DFT results

monoclinic F₂HTl (C2/m, no. 12) was studied in WC, where its volume equals 19.2 Å³ per atom.
Within r2SCAN meta-GGA, the (100) surface of Sn2SiGe3 (I-4m2) (8.4 Å film, hydrogen-capped) is found to have a surface energy relative to the bulk and H2 molecules of 0.320 J/m².
Within DFT (PBEsol), Fe2NiB2 (P4/mbm) is found to have a lattice constant a of 5.307 Å and a lattice constant c of 2.927 Å.
orthorhombic Hf₂Ir₆Sc₃Zr (Cmmm, no. 65) was studied in HSE06 hybrid DFT, where its density of states within about 0.4 eV of the Fermi level equals 0.338 states/eV per atom and its energy of mixing from ScHfIr2 and ScZrIr2 in the P4/mmm structure equals 1.037 meV/atom.
Pd substituting for Ge in L12 Ni3Ge (Pm-3m) (1 in 8) was studied in r2SCAN meta-GGA, where its density of states within about 0.4 eV of the Fermi level equals 0.785 states/eV per atom, its spin polarisation near the Fermi level equals -30.90 %, its net spin moment of the cell equals 4.467 μB and its largest spin moment on one atom equals 0.212 μB.
Within HSE12s+SOC, a (0001)-oriented film of InSn₃ (~11 Å thick, outermost In replaced by Pb) (remark: doubtful: this k-mesh is coarse for a metal) is found to have a work function of 4.05 eV.
The (11-20) surface of SrIr2CuGa4 (R-3m) (6.3 Å film) was studied in r2SCAN meta-GGA, where its mean distance to the nearest neighbour equals 2.570 Å, its distance between the film's outermost nuclei equals 4.365 Å and its shortest distance between two atoms equals 2.438 Å.
A neutral Sn vacancy (site 2 of 6) in Sn3Ge3Si (Imm2) (28-atom cell) was studied in rev-vdW-DF2, where its density of states within about 0.4 eV of the Fermi level equals 0.207 states/eV per atom.
Within DFT (PBEsol), Ni substituting for Co (3-fold site) in CoAg (P-3m1) (25% Ni) is found to have a lattice constant a of 2.682 Å, a lattice constant c of 17.65 Å, a mean distance from the doped site to its 3 nearest neighbours of 2.383 Å and a change in volume per atom of 0.020 %.
Within SevenNet-l3i5 (machine-learned potential), monoclinic CuF₈MgSr (Cm, no. 8) (remark: doubtful: the cell and its end members may not have kept one structure) is found to have an energy of mixing from Mg2CuF8 and Sr2CuF8 in the C2/m structure of 36.03 meV/atom.
A freestanding sheet of monoclinic Mo₂ReSSe₅ (Cm, no. 8) (2 monolayers) was studied in r²SCAN+SOC, where its density of states within about 0.2 eV of the Fermi level equals 0.566 states/eV per atom.
Within GAM, Ge at the Sb position (GeSb) (site 5 of 5) in rhombohedral Al₆As₃In₂Sb₅ (R3m, no. 160) (1 of 15 replaced) (remark: doubtful: it includes the strain energy of another functional's geometry) is found to have a substitution energy of 0.88 eV.
A neutral C interstitial in Pd2AuIn (P4/mmm) (32-atom cell, from the pure elements) was studied in DFT (PBEsol), where its defect formation energy equals 3.24 eV.
Within DD-RSH-CAM, a neutral P-on-Al antisite (PAl) in monoclinic AlIn₃P₃Sb (Cm, no. 8) (32-site supercell) is found to have a calculated widest gap near the Fermi level of 0.400 eV and a calculated gap between filled and empty levels of 0.400 eV.
Within r²SCAN+SOC, a (112̄0)-oriented surface of rhombohedral Bi₂LaY (R3̄m, no. 166) (11.3-Å-thick slab) is found to have a density of states within about 0.2 eV of the Fermi level of 0.380 states/eV per atom.
Within vdW-DF-cx, hexagonal Cu₃La₂Si (P6₃/mmc, no. 194) (remark: doubtful: it includes the strain energy of another functional's geometry) is found to have an energy of formation of -0.32 eV per atom.
monoclinic S₂Sb₄SeTe₃ (Cm, no. 8) was studied in GAM, where its mean electron mass equals 0.48 electron masses.
A (110)-oriented surface of cubic CoFe (Pm3̄m, no. 221) (9.9-Å-thick slab) was studied in DFT-LDA, where its net moment equals 2.17 μB per atom.
Pd at the Cu position (PdCu) in tetragonal Cu₄In₂MgTi (P4/mmm, no. 123) (1 of 16 replaced) was studied in r²SCAN+SOC, where its density of states within about 0.4 eV of the Fermi level equals 0.339 states/eV per atom.
A (110)-oriented surface of tetragonal MoPt₄W (P4/mmm, no. 123) (7.8-Å-thick slab) was studied in HSE06 hybrid DFT, where its work function equals 4.95 eV.
Within PBEsol+DMFT, a (110)-oriented surface of L21 Fe₂GaTi (4.1-Å-thick slab) is found to have a largest lasting moment of a d shell in the paramagnet of 1.054 μB, a largest instantaneous moment of a d shell of 2.022 μB and a mass enhancement of the quasiparticles of 2.366.
Within r²SCAN+D3(BJ), a freestanding sheet of rhombohedral cadmium bromide (R3̄m, no. 166) (4 monolayers) is found to have a mean electron mass of 0.30 electron masses.
orthorhombic Ca₃NSb₂Sc (Immm, no. 71) was studied in r2SCAN meta-GGA, where its volume equals 24.4 Å³ per atom.
A (010)-oriented surface of monoclinic CuRh₅ (C2/m, no. 12) (7.5-Å-thick slab) was studied in BEEF-vdW, where its density of states within about 0.2 eV of the Fermi level equals 1.798 states/eV per atom.
Re substituting for Bi (6-fold site) in BiO2 (P-1) (1 in 12) was studied in HSE06 hybrid DFT, where its substitution energy equals -3.41 eV.
HoB12 (Fm-3m) was studied in DFT (PBEsol), where its density of states within about 0.4 eV of the Fermi level equals 0.685 states/eV per atom, its spin polarisation near the Fermi level equals -90.43 % and its largest spin moment on one atom equals 3.630 μB.
Within PBE0, a neutral Te-on-Si antisite (TeSi) in orthorhombic Cu₂Se₂SiTe₂Zn (Fmm2, no. 42) (32-site supercell) is found to have a calculated widest gap near the Fermi level of 1.499 eV and a calculated gap between filled and empty levels of 1.499 eV.
Within PET-OMat-S (machine-learned potential), hexagonal CoNi₅ (P6̄m2, no. 187) is found to have an elastic constant C44 of 61.63 GPa, a Poisson's ratio (Hill average) of 0.316, a longitudinal speed of sound in a polycrystal of 5.842 km/s, a transverse speed of sound in a polycrystal of 3.028 km/s and an elastic Debye temperature of 456.4 K.
Within HISS, tetragonal HfMoO₉W (P4mm, no. 99) is found to have a density of states within about 0.4 eV of the Fermi level of 0.138 states/eV per atom, a spin polarisation near the Fermi level of -99.87 % and a largest spin moment on one atom of 0.581 μB.
Within HSE06 hybrid DFT, Sn2Pb3HgSe6 (C2/m) (remark: doubtful: it includes the strain energy of another functional's geometry) is found to have an energy of mixing from Sn5HgSe6 and Pb5HgSe6 in the C2/m structure of 0.994 meV/atom.
A neutral vanadium vacancy (Vac_V) in monoclinic Cl₆MgV₂ (C2/m, no. 12) (27-site supercell) was studied in LC-ωPBE (remark: not the ground state), where its net spin moment of the cell equals 13 μB and its largest spin moment on one atom equals 2.669 μB.
The (10-10) surface of TiTaAl (P63/mmc) (15.8 Å film) was studied in SCAN+rVV10 (remark: doubtful: it includes the strain energy of another functional's geometry), where its surface energy equals 2.71 J/m².